## MgTiFe4 (F-43m), -0.5% uniaxial strain along [111]
PBEsol results
remark: doubtful
mean atomic volume: 12.3 Å^3/atom

## IrCu5 (R32)
PBEsol results
mean atomic volume: 11.9 Å^3/atom

## Eu₃SnZnTe₅ (R3m, #160)
PET-OMat-S (machine-learned potential) results
mean atomic volume: 32.7 Å^3/atom

## Ca₃ScAu₄ (P4/mmm, #123)
PET-MAD-S 1.6 (machine-learned potential) results
mean atomic volume: 22.5 Å^3/atom

## Na₂InBiBr₆ (R3, #146)
r²SCAN results
mean atomic volume: 33.8 Å^3/atom

## Y₂RePt₃Si₄ (P4̄m2, #115)
PBEsol results
mean atomic volume: 16.8 Å^3/atom

## ZnMgSe2 (P1)
r²SCAN results
mean atomic volume: 24.5 Å^3/atom

## PtNi₇ (P6̄m2, #187), +0.5% [112̄0] uniaxial strain
MEAM (force field) results
mean atomic volume: 11.5 Å^3/atom